K2NaNF6 (Fm-3m) by SevenNet-0 (machine-learned potential) → lowest zone-centre optic mode frequency (negative when imaginary) 53.97 cm-1
Sr2CuF8 (C2/m) by SevenNet-0 (machine-learned potential) → lowest zone-centre optic mode frequency (negative when imaginary) 33.89 cm-1
C6H8I2N2Ni (P2/c) by rVV10 → lowest zone-centre optic mode frequency (negative when imaginary) 17.96 cm-1
MoFe7 (P-6m2) by PBEsol → lowest zone-centre optic mode frequency (negative when imaginary) 147.9 cm-1
Y3Cr5O12 (Ia-3d) by SevenNet-0 (machine-learned potential) → lowest zone-centre optic mode frequency (negative when imaginary) 61.60 cm-1
titanium carbide (TiC) (Cmmm) by PET-OMat-S (machine-learned potential) → lowest zone-centre optic mode frequency (negative when imaginary) -97.56 cm-1
C28H22O2S4 (P21/c) by r²SCAN+D3(BJ) → lowest zone-centre optic mode frequency (negative when imaginary) 18.85 cm-1
Nb2Ni2In (P4/mbm) by MACE-MPA-0 (machine-learned potential) → lowest zone-centre optic mode frequency (negative when imaginary) 90.68 cm-1